DFT results

At the DFT-r2SCAN level, As substituting for Si at the coincidence interface of Si-terminated CoSi2(111) with N-terminated wurtzite AlN(000-1) (substituting on the most compressed Si site, one solute atom per 1.10 nm², matched at 9:13 surface cells, rotated by 13.9°, AlN strained by 0.7% and 0.7%) (remark: not checked against measurements; an idealized interface, with no sites tried inside the AlN) shows a ΔE_seg from a substitutional site in bulk CoSi2 (negative = attractive) of 0.76 eV. At the DFT-r2SCAN level, Si-site Mn at the coincidence heterointerface of CoSi2(111) (Si termination) with TaN(0001) (WC prototype, Ta termination) (substituting on the most open Si site, one solute atom per 0.86 nm², matched at 7:12 surface cells, rotated by 10.9°, TaN strained by -2.2% and -2.2%) (remark: not checked against measurements; an idealized interface, with no sites tried inside the TaN) shows a ΔE_seg from a substitutional site in bulk CoSi2 (negative = attractive) of 0.81 eV. At the RPBE level, Cl substituting for Co at the coincidence interface of Si-terminated CoSi2(111) with Ru(0001) (one solute atom per 0.86 nm², matched at 7:13 surface cells, rotated by 5.2°, Ru strained by 2% and 2%) (remark: not checked against measurements; an idealized interface, with no sites tried inside the Ru) shows a ΔE_seg for the lowest-energy segregation site, bulk CoSi2 substitutional reference (negative = attractive) of -0.86 eV. At the RPBE level, Cu substituting for Co at the Σ3 (112)[1-10] symmetric tilt grain boundary in fluorite CoSi2 (one solute atom per 1.04 nm²) (remark: not checked against measurements) shows a ΔE_seg for the lowest-energy segregation site, bulk CoSi2 substitutional reference (negative = attractive) of -0.22 eV.